Simulation summary

DFT-PBE predicts that a sheet of Hf2Zr2Se3S5 has a computed energy band gap of 0.7 eV.
MS2 gives a thin film exposing the (110) face of tantalum metal (about 9 Å thick, with Nb for the outermost Ta) a DOS near EF (about ±0.2 eV) of 1.223 states/eV per atom.
rev-vdW-DF2 predicts that an ultrathin sheet of MoSeTe (space group P6₃mc, #186) (2 layers) (remark: doubtful) has a conduction-band effective mass of 0.65 mₑ.
r2SCAN+rVV10 gives an ultrathin sheet of TiCrI₆ (space group R3, #146) (2 layers) a net magnetization of 0.5 μB/atom.